1. HfZrSe₂Te₂ (P2/m), free-standing 2D crystal, 1 layer: PBE+D3(BJ) ΔHf -0.96 eV per atom
2. In₃AsSbP (Cmc2₁): revPBE (remark: doubtful: it includes the strain energy of another functional's geometry) ΔHf 0.01 eV per atom
3. SnGeO₄ (C2): r²SCAN+rVV10 (remark: doubtful: it includes the strain energy of another functional's geometry) ΔHf -1.59 eV per atom
4. InSbSe₃ (R3m), free-standing 2D crystal, 1 layer: r²SCAN+D4 ΔHf -0.43 eV per atom
5. Y₂AlSnSi₂ (C2/m): PBEsol ΔHf -0.60 eV per atom
6. MgHgSe₂ (P3m1): PBE+D3 (remark: doubtful: it includes the strain energy of another functional's geometry) ΔHf -0.70 eV per atom
7. Y7ScIn4N12 (I4/mmm): PBEsol ΔHf -1.15 eV per atom
8. strontium zirconate (SrZrO₃) (Imma): r²SCAN (remark: doubtful: it includes the strain energy of another functional's geometry) ΔHf -3.64 eV per atom; vs measured: SrZrO3 (Pnma): formation enthalpy = -1767.3 kJ/mol (298 K)
9. cobalt monophosphide (CoP) (Pnma): MACE-MPA-0 (machine-learned potential) ΔHf -0.60 eV per atom; vs measured: formation enthalpy = -125.5 kJ/mol, or -0.6504 eV/atom (MnP type, from red phosphorus)
10. MnP₂GeSe₆ (C2), free-standing 2D crystal, 1 layer: rev-vdW-DF2 ΔHf -0.11 eV per atom
11. ε-iron monosilicide: PET-OMat-S (machine-learned potential) ΔHf -0.51 eV per atom; vs measured: formation enthalpy = -19.2 kcal/mol (FeSi type)
12. In₂Ga₄PAs₅ (Pm): SevenNet-l3i5 (machine-learned potential) ΔHf -0.31 eV per atom